Q: What does r2SCAN meta-GGA give for Ca2La5Si2 (#64)?
A: The magnetic moment is 0.00 μB/atom.

Q: What does r2SCAN meta-GGA give for Ba4GaSi3 (#25)?
A: The magnetic moment is 0.06 μB/atom.